{"compound": "Au2SSe2Sn", "space_group": "Cmc21", "method": "HSE06+D3", "calculated smallest valence-to-conduction band separation at the same k-point [eV]": 0.60, "calculated SOC-corrected band gap [eV]": 0.37, "calculated density [g/cm^3]": 7.95, "energy above the convex hull of competing phases [meV per atom]": 180}
{"compound": "Be2CaN2", "space_group": "I4/mcm", "method": "r2SCAN+rVV10", "net magnetic moment μ [Bohr magnetons per atom]": 0.0}
{"compound": "Cu7O32RuV8", "space_group": "P1", "method": "r2SCAN+U+rVV10", "volume per atom [Å³/atom]": 11}
{"compound": "Ba4Nb6O19 (211) surface", "space_group": "I23", "method": "band alignment (HSE06, as a correction to r2SCAN+rVV10)", "remark": "from the mean of two faces 1.6 eV apart; the crystal distorts in a learned potential", "HSE06 barrier height min(Φe, Φh) from TiO2 (rutile) [eV]": -1.31, "HSE06 valence band offset Ev(rutile TiO2) − Ev(material) [eV]": -1.31, "HSE06 conduction band minimum of the most stable surface referenced to the rutile TiO2 CBM [eV]": 0.46}
{"compound": "Mg3Te4Zn", "space_group": "P-4m2", "method": "r2SCAN+rVV10", "bulk modulus [GPa]": 41}
{"compound": "BGa15N16 (310) surface", "space_group": "Im-3m", "method": "r2SCAN", "specific surface energy [J/m^2]": 0.7}
{"compound": "Ag2BaS4Si", "space_group": "I222", "method": "G0W0 from r2SCAN (with r2SCAN's spin-orbit coupling added)", "calculated smallest direct gap from G0W0 with spin-orbit coupling [eV]": 2.59, "calculated Eg,dir − Eg (G0W0+SOC) [eV]": 0.47}
{"compound": "AsCsO6Te", "space_group": "P312", "method": "HSE06", "formation energy from the elements [eV atom⁻¹]": -1.3}
{"compound": "Li5BrCl4", "space_group": "R-3m", "method": "r2SCAN", "volume per atom [Å³/atom]": 17}
{"compound": "Li6Mn9O20", "space_group": "P-1", "method": "r2SCAN+U", "volume per atom [Å³/atom]": 10}
{"compound": "YCu4Ge2", "space_group": "P42/mnm", "method": "r2SCAN", "volume per atom [Å³/atom]": 15}
{"compound": "AlNaO8S2", "space_group": "C2/m", "method": "HSE06", "calculated Eg [eV]": 7.9}